Calculated properties

We ran DFT-PBEsol on ordered NbW0.5Mo0.5 [Cmm2] and found that its electronic density of states near the Fermi level (within about 0.2 eV) is 0.639 states/eV per atom, its mean carrier speed at the Fermi energy is 6.327 10⁵ m/s, its Hill shear modulus is 90.10 GPa, its Young's modulus (Voigt–Reuss–Hill average) is 239.8 GPa, its isotropically averaged Drude plasma energy is 7.341 eV and its ρ × λ (directional average) is 7.177 10⁻¹⁶ Ω m².
We ran optPBE-vdW on CrCuTe4 [P2/m] (fixed CrAuTe4 cell) and found that its electronic density of states near the Fermi level (within about 0.2 eV) is 0.385 states/eV per atom, its spin polarization near E_F is -25.50 % and its max. atomic spin moment m_s is 2.901 μB.
When Ti5Ir [Cmmm] is calculated with DFT-HSE06, the electronic density of states near the Fermi level (within about 0.2 eV) is 0.810 states/eV per atom.
We ran r2SCAN+SOC on ordered In0.25Ga0.5Al0.25 [R-3m] and found that its electronic density of states near the Fermi level (within about 0.2 eV) is 0.402 states/eV per atom and its mean carrier speed at the Fermi energy is 12.10 10⁵ m/s.